First-principles data

zinc and titanium co-doped zinc blende AlN, 8.33 at.% Zn and 8.33 at.% Ti on the cation sublattice, stress-free, one quasi-random Al40Zn4Ti4N48 cell by r2SCAN+rVV10 -> effective coordination number of Al 4.0, mean bond length of Al 1.891 Å, effective coordination number of Ti 4.0, mean bond length of Ti 1.916 Å, effective coordination number of Zn 4.0, mean bond length of Zn 2.022 Å
Ge (Fd-3m), Cl on an interstitial site at the Shockley partial with a 90° angle between Burgers vector and dislocation line, Burgers vector 1/6⟨112⟩, line along ⟨110⟩, glide plane (111), core structure: glide set, with the double-period reconstruction, one defect per 16.1 Å of line by r2SCAN meta-GGA (remark: not checked against measurements) -> transition level above the bulk valence band (+1/-1, at the core) 0.18 eV
intermetallic Ca2Hg (Pnma), r2SCAN structure, axes b < a < c by HSE06 hybrid DFT -> ballistic conductance per area (across the (111) plane) 0.398 ×10¹⁵ S/m²
6-atom Au cluster on θ-TaN(0001) with a full layer of NH in the sites of the next N, lowest form found, unreacted with the surface by DFT (PBEsol) (remark: the same calculation in r2SCAN+rVV10 missed its lab check; a larger cell may hold a lower, longer shape; an idealized termination) -> binding energy per atom against isolated adatoms (positive if bound) 1.04 eV, energy to detach one atom as an isolated adatom 1.61 eV, energy per atom relative to the bulk metal 1.33 eV, binding energy per atom against free atoms (positive if bound) 2.40 eV, energy to split into adsorbed clusters of 4 and 2 atoms 1.68 eV, energy to split into adsorbed clusters of 3 and 3 atoms 1.70 eV
a-HfO2 with an OH site density of 6.7 sites/nm², reaction [C4H9O3P]H* + MoO2Cl2 → [C4H9O3P]MoO2Cl* + HCl at a full inhibitor layer of butylphosphonic acid (bound by BuPO3H2 + OH* → PC4H10O3* + H2O; 3.3 per nm²), 1.19 nm² cell, gas at 10 Pa by transition-state theory on ωB97M-V//r2SCAN+rVV10 (remark: not checked against measurements; an unconfirmed saddle; one patch of a glass that a learned potential made; with estimated vibrations) -> Arrhenius activation energy of the reaction from the adsorbed state (400 °C) 0.74 eV, log10 of the rate constant of the reaction from the adsorbed state in s⁻¹ (400 °C) 7.7, log10 of the reverse rate constant in s⁻¹ (400 °C) 10.0, log10 of the reaction probability per collision (400 °C) -4.4
a Si dangling bond (backed by three O) near the interface of SiO2 on Si(110) (model 2), 3.5 Å into the amorphous SiO2 from interface 1 by HSE06 hybrid DFT (remark: one site in one model; not converged with the cell's size; this method missed its lab check; includes rebonding) -> mass-weighted displacement ΔQ between the charge states (+1/0) 8.8 amu^½ Å
(2×2) phase of oxygen on Ru(0001) (0.25 monolayer, threefold hcp sites) after fluorine adsorption to a coverage of 4.0 atoms nm⁻², 1.01 nm² cell by r2SCAN+rVV10 (remark: from a provisional projection) -> mean ICOHP of the intact back bonds to Ru before the modification (surface Ru bonded to 1 F of the added atoms) -1.54 eV, mean ICOHP of the intact back bonds to Ru after the modification (surface Ru bonded to 1 F of the added atoms) -1.49 eV
N2O adsorbate on the clean (111) surface of platinum, coverage 0.94 per nm², intact by r2SCAN+rVV10 (remark: at best metastable, as a reacted form is lower in r2SCAN+rVV10) -> deformation energy of the surface 0.00 eV, deformation energy of the adsorbate 0.00 eV, interaction energy of the deformed adsorbate and surface -0.29 eV, nonlocal dispersion term of the adsorption energy -0.19 eV, zero-point energy change on adsorption 0.01 eV, highest harmonic wavenumber of the adsorbate 2310 cm-1
OH on Si-CH3-terminated α-cristobalite SiO2(101) (4.9 Si-CH3 per nm²), coverage 0.61 per nm², intact by r2SCAN+rVV10 (remark: at best metastable, as a reacted form is lower in r2SCAN+rVV10) -> net Bader charge on the adsorbate -0.03 e, vacuum level shift on adsorption 0.20 eV, magnitude of the adsorbate's Hirshfeld spin moment 0.96 μB
glassy Nb2O5, one Ne atom, at one cell's bottleneck, in a ring of 7 Nb and 7 O atoms, centred 1.89 Å from the nearest atom of the undisturbed glass, closest contact Ne to O 2.26 Å by r2SCAN+rVV10 (remark: a learned potential made the glass) -> length of the hop over the barrier 4.4 Å, largest net move of an atom of the glass in the hop over the barrier 0.1 Å, barrier of that single hop from its shallower side (at coarser settings) 1.12 eV, barrier of that single hop from its deeper side (at coarser settings) 1.38 eV
a-In–Ga–Zn–O with cation ratio In:Ga:Zn = 1:1:4, O atom (bonded to 1 Ga and 2 Zn; 3.26 Å from the defect) at an O vacancy holding two H (charge +2; as one H on metal and a hydroxyl; the missing O was bonded to 1 In and 3 Zn; nearest metals Zn at 1.9 Å, Zn at 2.0 Å, Zn at 2.4 Å, In at 2.6 Å and Ga at 3.1 Å) by r2SCAN meta-GGA (remark: not checked against measurements; a learned potential made the glass; without the cell's charged background, about 0.2 eV higher per unit of positive charge; with the core hole its sign may differ) -> initial-state O 1s binding-energy shift (relative to its element's mean in the defect-free film) -0.28 eV, initial-state O 1s binding-energy shift (relative to the same atom without the defect) -0.13 eV
Σ29 (520)[001] symmetric tilt grain boundary in bcc Mo by DFT (PBEsol) (remark: the same calculation in r2SCAN missed its lab check) -> grain boundary energy 2.133 J/m²
amorphous In-Ga-Zn oxide (In:Ga:Zn = 1:1:2), Ga atom (bonded to 5 O; 3.99 Å from the defect) at an O vacancy (charge 0; the missing O was bonded to 1 Ga and 2 Zn; nearest metals Ga at 1.5 Å, Zn at 1.6 Å, Zn at 2.0 Å, Zn at 3.5 Å and Zn at 3.6 Å) by r2SCAN meta-GGA (remark: not checked against measurements; a learned potential made the glass; with the core hole its sign may differ) -> initial-state Ga 1s binding-energy shift (relative to its element's mean in the defect-free film) -0.05 eV, initial-state Ga 1s binding-energy shift (relative to the same atom without the defect) -0.04 eV
ordered Hf0.5Zr0.5O2 (Pc), N_O, polar orthorhombic phase, Hf and Zr in alternate (001) planes, charge 0, spin 1/2, on the O site with 2 Hf and 1 Zr at a mean 2.11 Å, about C1 symmetry, nucleus: O with 2 Zr at 2.13 to 2.26 Å and 2 Hf at 2.14 to 2.24 Å, 2.78 Å from the atom with the most spin by PBEsol on HSE06 geometries (remark: this charge is never the stable one) -> isotropic ¹⁷O hyperfine coupling a -9.06 MHz, axial ¹⁷O hyperfine coupling b (A∥ = a + 2b) -4.98 MHz, quadrupole coupling eQVzz/h of ¹⁷O -1.56 MHz, net spin on the atom (in its Voronoi cell) 0.031 electrons
crystalline ZnO (P63mc), etch reaction ZnO(s) + 2 iPrOH(g) → Zn(OiPr)2(g) + H2O(g) by ωB97M-V//r2SCAN+rVV10 (remark: only r2SCAN+rVV10 has a lab check's verdict) -> overall reaction energy per atom removed 2.06 eV
wurtzite-type Al0.67Sc0.33N with boron substituted on 16.7% of the cation sites, (0001) film at -2% biaxial strain, one quasi-random Al24Sc16B8N48 cell by r2SCAN meta-GGA (remark: not checked against measurements) -> longitudinal sound speed along c at open circuit 8.81 km/s
gas-phase electron-impact dissociative ionization BH2(SiH3) + e⁻ → SiH3⁺ + BH2 + 2e⁻ by PBE0-D3(BJ)//ωB97X-D3(BJ) (remark: not checked against measurements) -> thermochemical threshold energy at 0 K 11.78 eV
RhSi growth on the Si-terminated (011) surface of MnP-type RhSi (lattice parameters b < a < c) by thermal ALD with (C5H5)Rh(C2H4)2 first and SiH4 second, doses: 10 Pa for 2 s then 100 Pa for 10 s, with 5 s purges by a mean-field microkinetic model on rev-vdW-DF2 (worse than guessing on published processes) (remark: this model missed its lab check; the model has no sink for the precursor's carbon, so any that stays limits growth; self-limited growth, with solid C favoured) -> net Rh growth per cycle (400 °C) 3.7 atoms/nm², net Si growth per cycle (400 °C) 4.9 atoms/nm²
Si(100)-(2×1) with H-Si-Si-H surface dimers (one H per dimer atom), reaction Si-H* + MoO2Cl2 → Si-MoO2Cl* + HCl at a full inhibitor layer of butylphosphonic acid (bound by BuPO3H2 + H* → PC4H10O3* + H2; 5.1 per nm²), 1.18 nm² cell, gas at 10 Pa by transition-state theory on r2SCAN+rVV10 (remark: not checked against measurements; from a constrained structure, not a true saddle; other bonds change too; with estimated vibrations) -> log10 of the prefactor of the reaction from the adsorbed state in s⁻¹ (400 °C) 13.1, log10 of the rate constant of the reaction from the adsorbed state in s⁻¹ (400 °C) -20.0
isolated Li atom on a suspended pristine 1T-HfSe2 monolayer by rev-vdW-DF2 on r2SCAN+rVV10 geometries (remark: the same calculation in r2SCAN+rVV10 missed its lab check) -> binding energy (at its deepest site, against the free atom, positive if bound) 2.67 eV
MoSi2 (I4/mmm), free-standing 0.91 nm thick (110) film, 4 atomic layers, 300 K, current along [1-1-1], by projection on atomic spheres by r2SCAN meta-GGA -> share of the ballistic conductance (layer 1 from the top, Mo/Si) 44.7 %, share of the ballistic conductance (layer 2 from the top, Mo/Si) 5.3 %
CuInP2S6-type monolayer of CuInP2Se6, uniform polarization reversal at fixed lattice by r2SCAN meta-GGA (remark: not checked against measurements) -> switching barrier 159.54 meV per 10-atom cell
MnCl2(10-14), reaction Mn* + 2 Cl* + 2 CH4(g) → Mn vacancy + Mn(CH3)2(g) + 2 HCl(g) at a top Mn atom (originally bonded to 5 Cl), 1.58 nm² cell by RPBE//r2SCAN+rVV10 (remark: r2SCAN+rVV10 missed its lab check on which materials etch) -> overall reaction energy per atom removed 5.34 eV
gas-phase dissociation InMe(OH)⁻ → In(OH) + CH3⁻ by ωB97M-V//ωB97X-D3(BJ) (remark: not checked against measurements) -> dissociation energy at 0 K 2.26 eV